We ran DFT (r2SCAN) on trigonal Pd3H2 (P-3m1) (face: (0 0 1)) and found that its proportion of the equilibrium crystal habit covered by {0001} faces is 33 %. We ran DFT (r2SCAN) on LiY2CCl2 (P-3m1) (face: (0 0 1)) and found that its proportion of the equilibrium crystal habit covered by {0001} faces is 41 %. When trigonal Ho2O2Se (P-3m1) is calculated with DFT (r2SCAN), the proportion of the equilibrium crystal habit covered by {0001} faces is 4 %. We ran DFT (r2SCAN) on LiGdCu2As2 (P-3m1) and found that its proportion of the equilibrium crystal habit covered by {0001} faces is 22 %.